| formula | symmetry | method | remark | unit cell dimension c [Å] |
|---|---|---|---|---|
| CdCrF6In | P312, trigonal | DFT-r2SCAN | doubtful: two programs disagree under PBEsol | 5.639 |